Simulation summary

Compound	Case	Theory	r(Pd-F) [Å]	Pd–O interatomic distance (central atom to ligand) [Å]	Smallest angle subtended at palladium by its fluorine and oxygen neighbours [degrees]	Largest F–Pd–O bond angle [degrees]	O–Pd–O interatomic angle [degrees]
gaseous PdF(acac)	name: (acetylacetonato)fluoropalladium	ωB97X-D3(BJ)	1.891	1.964	93	172	95